First-principles data

Sn2GeC (P-4m2) by SevenNet-0 (machine-learned potential) (remark: doubtful: it relaxed to a cell whose proportions differ from the given one's by over 8%) → bulk modulus B 65 GPa
LiCo2GaO4 (C2/m), at 8 GPa by DFT (PBEsol) → volume 8.8 Å3/atom
LiNbO3 (Pna21) by DFT (PBEsol) (remark: doubtful) → harmonic mean of the directional hole effective masses 4.553 m0
wurtzite cadmium sulphide by AM05 → bulk modulus B 56 GPa [measured: bulk modulus 59 GPa (hexagonal, 293 K, polycrystal average from single-crystal data)]